r2SCAN-D4/SMD//B3LYP-D4 run on Si–O bond cleavage in Si(OH)2F-OSiH3 (a cluster model of SiO2) by HF in aqueous solution, microsolvated with 1 extra H2O, 1 mol·L⁻¹ etchant, associative (via adduct) (remark: this method missed its lab check) finished: free energy of activation ΔG_act (25 °C, max. rise from reactants or any prior minimum) = 47.6 kJ/mol, base-10 logarithm of the per-bond Eyring rate in s⁻¹ at 25 °C and an etchant concentration of 1 mol L⁻¹ = 4.5
LC-ωPBE-D3(BJ)/SMD//B3LYP-D4 run on reaction in water in which H2O2, acting with HCl, oxidizes the Si–Ge bond of Si(GeH3)2(OH)-GeH3 (a molecular model of SiGe), +3 explicit H2O, [preassociated etchant] = 1 M, stepwise oxidation (remark: this method missed its lab check; a structure keeps a stray imaginary mode; ωB97M-V's barriers for Ge and SiGe are far above those from measured etch rates) finished: free energy of activation ΔG_act (25 °C, max. rise from reactants or any prior minimum) = 122.8 kJ/mol, log10 of the per-bond transition state theory rate in s⁻¹ at 25 °C with 1 M preformed etchant complex = -8.7
r2SCAN-D4/SMD//B3LYP-D4 run on the aqueous cleavage of the Sn-O bond of Sn(OH)3-OSn(OH)3 (a cluster model of SnO2) by F⁻, 3 further explicit waters, etchant at 1 mol/L, a path on which the metal first binds the new group (remark: this method missed its lab check; the metal has fewer neighbors than in many solids, so may react far more easily than its film; the metal may hold too few waters; ωB97M-V's barriers on metals are below measured ones; forms with a further bridge, which can be much lower, were left out) finished: free energy of activation ΔG_act (25 °C, max. rise from reactants or any prior minimum) = 48.7 kJ/mol, base-10 logarithm of the per-bond Eyring rate in s⁻¹ at 25 °C and an etchant concentration of 1 mol L⁻¹ = 4.3
r2SCAN-D4/SMD//B3LYP-D4 run on the aqueous oxidation of the Ge-Si bond of GeH2(SiH3)-SiH3 (a cluster model of SiGe) by H2O2, 6 further explicit waters, etchant at 1 mol/L, multistep oxidation (remark: this method missed its lab check; a lower path may exist; ωB97M-V's barriers for Ge and SiGe are far above those from measured etch rates) finished: free energy of activation ΔG_act (25 °C, max. rise from reactants or any prior minimum) = 103.8 kJ/mol, base-10 logarithm of the per-bond Eyring rate in s⁻¹ at 25 °C and an etchant concentration of 1 mol L⁻¹ = -5.4
LC-ωPBE-D3(BJ)/SMD//B3LYP-D4 run on acid hydrolysis of the Si–Ge bond in the SiGe cluster model SiH(OH)2-GeH3 by aqueous H3O⁺, with 3 extra explicit water molecules and 1 M etchant, via an associative route other than the lowest route identified (remark: this method missed its lab check; a structure keeps a stray imaginary mode; probably too high, as the hydronium must stay beside the bond; ωB97M-V's barriers for Ge and SiGe are far above those from measured etch rates) finished: free energy of activation ΔG_act (25 °C, max. rise from reactants or any prior minimum) = 150.1 kJ/mol
r2SCAN-D4/SMD//B3LYP-D4 run on aqueous cleavage of the Ga-O bond of Ga(OH)2(H2O)-OIn(OH)2(H2O) (a cluster model of an oxide of In, Ga, Zn or Sn, such as IGZO or ITO) by oxalic acid, 3 extra explicit H2O, [etchant] = 1 M, incoming ligand coordinates to the metal first (remark: this method missed its lab check; the metal has fewer neighbors than in many solids, so may react far more easily than its film; the metal may hold too few waters; ωB97M-V's barriers on metals are below measured ones; forms with a further bridge, which can be much lower, were left out) finished: free energy of activation ΔG_act (25 °C, max. rise from reactants or any prior minimum) = 52.5 kJ/mol, base-10 logarithm of the per-bond Eyring rate in s⁻¹ at 25 °C and an etchant concentration of 1 mol L⁻¹ = 3.6
PBE0-D3(BJ)/SMD//B3LYP-D4 run on Al–O bond cleavage in AlCl2(H2O)-OAl(OH)2(H2O) (a cluster model of Al2O3) by HCl in aqueous solution, 1 M pre-complexed etchant, +3 explicit H2O, new metal-ligand bond forms first (remark: this method missed its lab check; the metal has fewer neighbors than in many solids, so may react far more easily than its film; the metal may hold too few waters; ωB97M-V's barriers on metals are below measured ones; forms with a further bridge, which can be much lower, were left out) finished: free energy of activation ΔG_act (25 °C, max. rise from reactants or any prior minimum) = 68.0 kJ/mol, log10 of the per-bond transition state theory rate in s⁻¹ at 25 °C with 1 M preformed etchant complex = 0.9
ωB97M-V/SMD//B3LYP-D4 run on Si-Si bond scission of SiH3-SiH3 by water in aqueous solution (silicon cluster model), direct mechanism in pure water, no adduct, 2 extra explicit H2O (remark: this method missed its lab check) finished: free energy of activation ΔG_act (25 °C, max. rise from reactants or any prior minimum) = 145.6 kJ/mol, base-10 logarithm of the per-bond Eyring rate (s⁻¹) in neat water at 25 °C = -12.7